Simulation summary

| crystal | system | theory | remark | result |
|---|---|---|---|---|
| brookite TiO2 with 2 Nd for Ti and 1 O vacancy in 16 formula units | lowest arrangement found, stress-free, space group P1 | r²SCAN+rVV10 | not checked against measurements; the brookite cell is partly reconstructed; the brookite cell's phonons weren't tested | shortest lattice parameter 5.176 angstrom; intermediate unit-cell length 5.463 angstrom; largest lattice constant 9.488 angstrom; volume per formula unit 33.53 Å3; Δr_max from ideal atomic positions 0.81 angstrom |
| aqueous oxidation of the Si-Sb bond of SiH2(OH)-SbH2 (a cluster model of antimony-doped silicon) by peracetic acid | 1 M etchant, +3 explicit H2O, multi-step oxidation | LC-ωPBE-D3(BJ)/SMD//B3LYP-D4 | this method missed its lab check; in ωB97M-V/SMD it lies below a neighboring minimum, so is no barrier from that side | relative Gibbs energy of TS2 (hydrogen transfer, 25 °C, separated reactants as zero) -241.9 kJ/mol |
| B–Ga pair (neutral atoms, isolated) | energies in the center-of-mass system, collision at zero impact parameter, lowest state found | scalar-relativistic MP2 | not checked against measurements | classical turning point at 1 eV 1.542 angstrom; classical turning point at 3 eV 1.435 angstrom; classical turning point at 10 eV 1.232 angstrom; classical turning point at 30 eV 0.986 angstrom; classical turning point at 100 eV 0.718 angstrom; classical turning point at 300 eV 0.522 angstrom |
| cation-deficient wurtzite Al0.75Sc0.25N with 2.08% of cation sites vacant to compensate Hf on 6.25% of cation sites | (0001) film, biaxial strain ε = -3%, one quasi-random cation arrangement in an Al32Sc12Hf3N48 cell | DFT-PBEsol | not checked against measurements | c-axis longitudinal speed of sound under open-circuit conditions 8.27 km/s |
| H2O/F⁻ ligand exchange in water ([InF5(H2O)]²⁻ → [InF6]³⁻) | - | ωB97M-V/C-PCM//B3LYP-D4 with no outer waters | the same calculation in ωB97M-V/SMD missed its lab check | common logarithm of the equilibrium binding constant at 25 °C 7.1 |
| cubic diindium trioxide | substitutional tin on the indium site, 8a site, 6-fold coordinated by O, average neighbour distance 2.18 Å, with elemental reservoirs | DFT-HSE06 | not checked against measurements | formation energy with the Fermi level at midgap -1.42 eV; preferred defect charge q with the electron chemical potential at mid-gap 1 e; formation energy (charge +1, Fermi level at VBM) -2.72 eV |
| diamond cubic elemental silicon | substitutional platinum, 1 × 10²⁰ neutral defects per cubic centimeter | r²SCAN + T-matrix and Boltzmann transport | this method missed its lab check; rough, as its electronic state depends on the k-points; rough, as an atom is too loosely held to be harmonic | average rate of phonon scattering by defects at 1 THz from bond-stiffness changes alone 1100 ns⁻¹; average rate of phonon scattering by defects at 1.5 THz from bond-stiffness changes alone 110 ns⁻¹; average rate of phonon scattering by defects at 2 THz from bond-stiffness changes alone 66 ns⁻¹; average rate of phonon scattering by defects at 3 THz from bond-stiffness changes alone 50 ns⁻¹; average rate of phonon scattering by defects at 4 THz from bond-stiffness changes alone 83 ns⁻¹; average rate of phonon scattering by defects at 6 THz from bond-stiffness changes alone 95 ns⁻¹ |
| amorphous oxide with a metal composition of In:Ga:Zn = 1:2:1 | Zn atom (bonded to 4 O; 3.97 Å from the defect) at interstitial H (charge -1; as H on metal; nearest metals Zn at 1.7 Å, In at 2.0 Å, In at 2.6 Å, Zn at 3.0 Å and Ga at 3.1 Å) | DFT-r2SCAN | not checked against measurements; a learned potential made the glass; usually not the lowest form at this charge; without the cell's charged background, about 0.2 eV higher per unit of positive charge; with the core hole its sign may differ | Zn 1s binding energy shift without final-state effects, relative to the Zn average in the defect-free film -0.05 eV; initial-state Zn 1s core-level binding energy shift relative to the same atom in the defect-free structure -0.06 eV |
| clean amorphous HfO2 surface | etch step *HfF3 + HF(g) → *HfF3-F + H (on 1 O) (HF splitting its H-F bond; once the site has reacted with 3 HF), surface area of 1.19 nm² per cell | r²SCAN+rVV10 | not checked against measurements; a higher saddle may lie on the way; a lower path may exist; one patch of a glass that a learned potential made | energy barrier from the adsorbed state 1.44 eV; apparent activation barrier relative to the separated reactants 0.14 eV |
| fluorinated alpha-Al2O3(0001), 10.2 F/nm² | reaction Al(acac)* + F* + Sn(acac)2(g) → Al(acac)2* + SnF(acac)(g) at a top Al atom (originally bonded to 3 F and 3 O), rebuilt surface, 1.37 nm² simulation cell | HSE06-D3(BJ)//r²SCAN+rVV10 | not checked against measurements; crowded by its periodic images; the starting site has a lower form; the surface has many rebuilt forms, and lower ones may exist | reaction energy for uptake of the ligand -0.87 eV |
| elementary step CH3CH2OH* → CH3CH2O* + H* over Ru(0001) in the presence of 1.3 adsorbed PhEt molecules per nm² | 1.59 nm² cell, PhEt: ethylbenzene | RPBE//rev-vdW-DF2 | the clean surface's cell may differ in width | change in apparent activation energy relative to the clean surface, both measured from the gas phase 0.22 eV |
| amorphous InGaZnO4 with a low mass density of 5.24 g cm⁻³ | O atom (bonded to 2 In and 2 Zn; 3.53 Å from the defect) at interstitial H (charge +1; as a hydroxyl; nearest metals Zn at 2.5 Å, Zn at 2.6 Å, Zn at 2.6 Å, In at 2.7 Å and In at 3.2 Å) | HSE06 on r²SCAN geometries | such values missed their lab check; a learned potential made the glass; includes a lasting rearrangement of the glass | nuclear quadrupole coupling constant C_Q of ¹⁷O -1.61 MHz |